DFT results

crystal & space group & case & method & remark & result \\
\hline
asymmetric Σ17 61.9° (1 -5 5)/(-7 -1 1) GB in fluorite-type CoSi$_2$ with interstitial O & - & site at rank 41 of 77 in descending stability according to a machine-learned interatomic potential, solute atoms per area 0.99 nm⁻² & r2SCAN meta-GGA & may depend on the cell's size & shortest O-Si distance 1.67 Å; Voronoi volume of the O solute 10.9 Å³ \\
pristine MgO (100) facet & - & surface Mg atom (bonded to 5 O, and to N of the adsorbate; level with the adsorbate-free surface's top heavy atom) beside intact adsorbed trisilylamine, coverage = 0.71/nm2 & PBEsol ΔSCF on r2SCAN+rVV10 geometries & its lab check passed, but had no case like this; at best metastable, as a reacted form is lower & core-level Mg 2p3/2 binding-energy shift (relative to the substrate's own line) 0.59 eV \\
monoclinic hafnium oxide & P2$_1$/c & osmium dopant on a hafnium site, net magnetization 3 μB (q = +1), 2 μB (q = 0) & HSE06 hybrid DFT & the host also self-traps holes; such values missed their lab check & emission width at 0 K (hole capture at charge 0) 0.50 eV \\
regular Sn-Al bond with added H near the interface of amorphous Al2O3 on SnO(001) & - & 0.7 Å from interface 1 on the SnO side & HSE06+D3(BJ) & one site in one model; the passivant doesn't stay bonded at the defect; the defect moves or rebonds away from this site; not checked against measurements & binding energy (positive if bound) relative to interstitial H 5.3 Å into the SnO (Fermi level at the VBM of SnO) 0.74 eV; binding energy (positive if bound) relative to interstitial H 5.3 Å into the SnO (Fermi level at mid-gap of SnO) 0.74 eV; binding energy (positive if bound) relative to interstitial H 5.3 Å into the SnO (Fermi level at the CBM of SnO) 0.74 eV \\